Q: What does r²SCAN give for orthorhombic Er2AlSi3 (No. 62)?
A: The heat of formation is -0.63 eV/atom.